Calculated properties

Compound	System	Theory	Remark	Substitution energy [eV]
chalcopyrite cadmium germanium phosphide	Sn_P, sublattice concentration 1/16	DFT (PBEsol)	doubtful	1.32